Relaxed structures from a DFT study of a free-standing 1.17 nm diameter [100] nanowire of PtSi (Pnma); 40 atoms per repeat

They can include metastable forms, forms that only their symmetry keeps from distorting, and reference structures, such as a clean host or a free molecule. Many lattices were held, and may come from another functional.

A wire (20 Pt and 20 Si atoms), relaxed in PBEsol:
40
Lattice="5.6158 0 0 0 22.4 0 0 -11.2 19.399" pbc="T F F"
Si 1.705 4.853 4.284
Pt 5.504 3.306 5.002
Pt 5.52 6.252 5.048
Pt 2.667 2.9 5.351
Pt 2.614 6.84 5.597
Si 3.899 4.81 5.798
Si 4.59 8.213 6.079
Si 4.445 1.487 6.21
Si 1.254 8.894 6.175
Si 0.985 2.941 7.017
Si 0.891 6.356 7.214
Pt 2.63 1.457 7.844
Pt 2.955 8.513 7.86
Pt 2.826 4.836 7.964
Pt 5.418 1.514 8.426
Pt 0.144 8.293 8.427
Pt 0.012 4.592 8.544
Si 3.965 6.601 9.114
Si 3.719 2.961 9.293
Si 4.01 9.966 9.416
Si 1.606 1.234 9.983
Si 1.897 8.239 10.106
Si 1.651 4.599 10.285
Pt 5.604 6.608 10.855
Pt 5.472 2.908 10.972
Pt 0.198 9.686 10.973
Pt 2.79 6.364 11.435
Pt 2.661 2.687 11.539
Pt 2.986 9.743 11.555
Si 4.725 4.844 12.185
Si 4.631 8.259 12.382
Si 4.362 2.305 13.224
Si 1.171 9.712 13.189
Si 1.026 2.987 13.32
Si 1.718 6.39 13.601
Pt 3.002 4.36 13.802
Pt 2.949 8.3 14.048
Pt 0.096 4.948 14.351
Pt 0.112 7.894 14.397
Si 3.91 6.347 15.115

A wire (20 Pt and 20 Si atoms), relaxed in r2SCAN:
40
Lattice="5.6158 0 0 0 22.4 0 0 -11.2 19.399" pbc="T F F"
Si 1.678 4.838 4.243
Pt 5.464 3.29 4.999
Pt 5.501 6.223 5.029
Pt 2.63 2.876 5.348
Pt 2.607 6.878 5.602
Si 3.827 4.81 5.731
Si 4.641 8.2 6.077
Si 4.414 1.454 6.194
Si 1.276 8.961 6.208
Si 0.936 2.885 7.005
Si 0.889 6.358 7.181
Pt 2.613 1.434 7.843
Pt 2.996 8.579 7.849
Pt 2.869 4.847 7.982
Pt 5.396 1.455 8.428
Pt 0.165 8.28 8.427
Pt 0.052 4.589 8.517
Si 3.964 6.628 9.112
Si 3.718 2.941 9.288
Si 4.019 10.014 9.427
Si 1.596 1.186 9.972
Si 1.898 8.259 10.111
Si 1.651 4.572 10.286
Pt 5.564 6.611 10.882
Pt 5.451 2.92 10.972
Pt 0.22 9.745 10.971
Pt 2.747 6.353 11.417
Pt 2.62 2.621 11.55
Pt 3.003 9.766 11.556
Si 4.727 4.842 12.218
Si 4.68 8.315 12.394
Si 4.34 2.239 13.191
Si 1.201 9.746 13.205
Si 0.975 3 13.322
Si 1.789 6.39 13.668
Pt 3.009 4.322 13.797
Pt 2.986 8.324 14.05
Pt 0.114 4.977 14.37
Pt 0.151 7.91 14.4
Si 3.938 6.362 15.156
